compound & space group & case & theory & remark & result \\
\hline
Ag$_{3}$FrS$_{2}$ & P$\bar{3}$m1 & - & PBE0 & - & calculated E$_{gap}$ 3.72 eV \\
Mn$_{6}$V$_{5}$Ge & Cmmm & (0 1 0) slab, 12.0 Å thick film & r²SCAN+rVV10 & doubtful & electron work function 4.74 eV \\
TaWMo2 & Immm & (100) surface, 11.1 Å film & TM & - & electron work function 4.20 eV \\
CuBaBSe$_{3}$ & C2/m & (0 0 1) slab, 7.1 Å thick film & vdW-DF & - & specific surface energy 0.25 J/m2 \\
In$_{3}$Pd$_{2}$Mg$_{2}$ & C2/m & (1 0 0) slab, 4.6 Å thick film & r²SCAN & - & mean nearest-neighbour distance 2.602 Å; extent of the slab's atomic coordinates along the surface normal 2.937 Å; minimum nearest-neighbour distance 2.532 Å \\
wurtzite-stannite CdCu$_{2}$SiSe$_{4}$ & - & Sn dopant on a Si site, 1 of 4 replaced & r²SCAN & - & cell parameter a 8.071 Å; cell length b 6.877 Å; lattice constant c 6.614 Å; average distance from the dopant site to its 4 nearest neighbors 2.555 Å; per-atom volume change ΔV/V$_{0}$ 2.374 % \\
Ga$_{2}$Cu$_{4}$Y & I4/mmm & - & vdW-DF-C09 & - & DOS near E$_{F}$ (about ±0.4 eV) 0.326 states/eV per atom \\
SnB$_{2}$TiO$_{6}$ & R$\bar{3}$ & Ta dopant on a Ti site, 1 of 4 replaced & AM05 & - & total spin magnetic moment of the cell 1 μ_B; maximum spin magnetic moment on a single atom 0.434 μ_B \\